crystal & case & method & remark & result \\
\hline
RuO(EtCp) adsorbed on Ru(0001) & - & r2SCAN+rVV10//rev-vdW-DF2 & the same calculation in rev-vdW-DF2 missed its lab check & ΔE$_f$ [Ru(s), CH$_4$(g), H$_2$O(g), H$_2$(g) reference] 6.50 eV \\
Al(CH$_3$)$_3$Cl/Mo(110) & - & r2SCAN+rVV10//rev-vdW-DF2 & the same calculation in rev-vdW-DF2 missed its lab check; a pose with a barely broken bond is lower; some starts fell apart, so it may be short-lived & ΔE$_f$ [Al(s), CH$_4$(g), HCl(g), H$_2$(g) reference] -0.92 eV \\
interstitial O in amorphous InGaZnO4 & at a site where it rests at charge 0 as a peroxide ion, with O bonded to Zn at 1.95 Å, Zn at 2.06 Å, and O bonded to Ga at 1.90 Å, In at 2.32 Å, Fermi level at the conduction band minimum, against ½O2 & HSE & a learned potential made the glass; not checked against measurements, and a related check on crystals missed; one site in one model & formation energy of the defect in the 0 charge state 0.68 eV; formation energy of the defect in the -2 charge state -0.79 eV \\